Ir4Rh6NiPt3 in P1 was studied in DFT-r2SCAN, where its density of states N(E) averaged over approximately E_F ± 0.4 eV equals 1.299 states/eV per atom and its mixing energy relative to Ir2Rh3Pt2 and Ir2Rh3Ni2 in the C2/m structure equals 1.558 meV atom⁻¹.
Al substituting for Ge (next to 1 Ga and 2 Ge) in Ca3Ga2Ge4 in C2/m (1 in 12) was studied in DFT-PBEsol, where its density of states N(E) averaged over approximately E_F ± 0.4 eV equals 0.262 states/eV per atom.
Within DFT-PBEsol, Ag3Al4Mg2Pd in P1, triclinic is found to have a density of states N(E) averaged over approximately E_F ± 0.4 eV of 0.282 states/eV per atom and a mixing energy relative to MgAg2Al2 and MgPd2Al2 in the C2/m structure of -9.363 meV atom⁻¹.
Within HISS, a neutral native niobium interstitial in C2InNb4Si in P-6m2, hexagonal (32-atom host supercell) is found to have a density of states N(E) averaged over approximately E_F ± 0.4 eV of 0.318 states/eV per atom.
Niobium-site tantalum in NbTe8Zr3 in R-3m, rhombohedral (1/4 substitution) was studied in HISS, where its density of states N(E) averaged over approximately E_F ± 0.4 eV equals 0.318 states/eV per atom.
Within DFT (LDA), platinum-site vanadium in In2Pt in Fm-3m, cubic (1/8 substitution) is found to have a density of states N(E) averaged over approximately E_F ± 0.4 eV of 0.474 states/eV per atom, a degree of spin polarisation around E_F of 4.52 %, a total spin magnetic moment of the cell of 2.242 μB and a largest on-site spin moment of 1.837 μB.
Na substituting for Sr (next to 8 Ag and 4 Zn) in Sr2Ag3Zn in Fmmm (1 in 12) was studied in DFT-r2SCAN, where its density of states N(E) averaged over approximately E_F ± 0.4 eV equals 0.465 states/eV per atom.
Within SG4, AgCd2MgY4 in I4mm, tetragonal is found to have a density of states N(E) averaged over approximately E_F ± 0.4 eV of 0.939 states/eV per atom.
Ag3Cu4 in I4/mmm, tetragonal was studied in mBEEF, where its density of states N(E) averaged over approximately E_F ± 0.4 eV equals 0.277 states/eV per atom.
Within DFT-r2SCAN, silver-site gold in AgCu2 in P-3m1, trigonal (1/9 substitution) is found to have a density of states N(E) averaged over approximately E_F ± 0.4 eV of 0.284 states/eV per atom.
Cu2GaRuSc4 in R-3m, rhombohedral was studied in DFT-PBEsol, where its density of states N(E) averaged over approximately E_F ± 0.4 eV equals 0.607 states/eV per atom.
Within r²SCAN+SOC, BaP2Pd8 in C2/m, monoclinic is found to have a density of states N(E) averaged over approximately E_F ± 0.4 eV of 0.404 states/eV per atom.